At the r2SCAN, from the optical spectrum level, Bi5O2S5 [C2/m, #12] shows a Drude plasma frequency of 1.78 eV.
According to r2SCAN, from the optical spectrum, InCu2La2 [P4/mbm, #127] has a Drude plasma frequency of 3.37 eV.
According to PBEsol, from the optical spectrum, TiHf4N4 [I4/m, #87] (wavelength: 633, thickness: 10) has a Drude plasma frequency of 3.68 eV.
According to r2SCAN, from the optical spectrum, In3Pd2 [P-3m1, #164] has a Drude plasma frequency of 5.81 eV.
According to r2SCAN, from the optical spectrum, Pd2LaTe2 [Pnma, #62] has a Drude plasma frequency of 2.54 eV.
According to r2SCAN, from the optical spectrum, Ti3MoNi [Cmcm] has a Drude plasma frequency of 2.93 eV.
At the r2SCAN, from the optical spectrum level, Zr4YN6 [Cmcm, #63] shows a Drude plasma frequency of 2.81 eV.
According to r2SCAN, from the optical spectrum, AlHf3C4 [Pm-3m, #221] has a Drude plasma frequency of 4.63 eV.
At the r2SCAN+rVV10, from the optical spectrum level, Ga3Ba12O4 [Im-3, #204] shows a Drude plasma frequency of 1.70 eV.
According to r2SCAN, from the optical spectrum, PdHfMg [P4/nmm, #129] has a Drude plasma frequency of 5.15 eV.
According to r2SCAN+rVV10, from the optical spectrum, HfZn3 [P63/mmc] has a Drude plasma frequency of 4.61 eV.
At the r2SCAN, from the optical spectrum level, lanthanum platinum borocarbide (LaPt2B2C) [I4/mmm, #139] shows a Drude plasma frequency of 4.87 eV.
According to r2SCAN+rVV10, from the optical spectrum, Sn2TlSe3 [P-3m1, #164] has a Drude plasma frequency of 3.73 eV.
At the r2SCAN+rVV10, from the optical spectrum level, SnBaSb2 [I4/mcm, #140] shows a Drude plasma frequency of 1.55 eV.
At the r2SCAN, from the optical spectrum level, Mo3Ti [Immm, #71] shows a Drude plasma frequency of 6.17 eV.
At the PBEsol, from the optical spectrum level, ScBa2As2 [Ibam, #72] (wavelength: 633, thickness: 10) shows a Drude plasma frequency of 2.01 eV.